Simulation summary

formula & symmetry & case & theory & remark & result \\
\hline
Pb$_{3}$SnC$_{2}$ (lead tin carbide) & P$\bar{3}$m1 & - & PET-OMat-S (machine-learned potential) & doubtful: it relaxed to a cell whose proportions differ from the given one's by over 8% & bulk modulus K 35 GPa \\
In$_{2}$AlAsSb$_{2}$ & P3m1 & at 2 GPa & DFT (PBEsol) & - & V/N 29 Å3/atom \\